GGA-PBEsol gives the (001) surface of Mn3Fe4 [I4/mmm] (9.8 Å film) an electron work function of 3.90 eV. HISS gives rhombohedral Al2Hf2Si2C5 [R3m] a DOS near EF (about ±0.4 eV) of 0.107 states/eV per atom. r2SCAN meta-GGA predicts that Mg3Pd2In [P4/mmm] has a DOS near EF (about ±0.2 eV) of 0.308 states/eV per atom. HSEsol gives a (001)-oriented film of ScSe2 (roughly 10 angstroms thick) a theoretical band gap Eg of 1.72 eV. rVV10 predicts that a 2D slab of monoclinic V2Te3 [C2/m] (number of layers: 1) has an electron work function of 4.74 eV. HSE06 hybrid DFT gives triclinic Mo10Zr10B2C13 [P-1] (close dopant pair) (remark: doubtful: it includes the strain energy of another functional's geometry) a pair binding energy (negative = bound) of -0.032 eV. r2SCAN meta-GGA predicts that Cd2TaPd9 [P4/mmm] has a DOS near EF (about ±0.4 eV) of 0.641 states/eV per atom. HSE06 hybrid DFT gives trigonal NbTaFeBa3O9 [P3m1] a mean atomic volume of 13.8 Å^3/atom. GGA-PBEsol predicts that a neutral gold vacancy defect (site 4 of 4) in triclinic Al3Au8La3 [P-1] (28-site supercell, all Δμ = 0 relative to the elemental phases) has a defect formation enthalpy ΔHf of 1.57 eV. MS-B86bl predicts that the (100) surface of NbPt3 [Pmmn] (9.1 Å film) has an electron work function of 4.96 eV. HSE06+SOC gives wurtzite indium mononitride a theoretical maximum bandgap in the neighbourhood of the Fermi energy of 0.824 eV and a theoretical electronic gap between occupied and empty levels of 0.824 eV. In experiments on it, the band gap is 0.67 eV. r²SCAN+rVV10 predicts that hexagonal CrMoW2N4 (11-20) [P-6m2] (5.6 Å thick film) has a surface formation energy of 2.69 J m-2.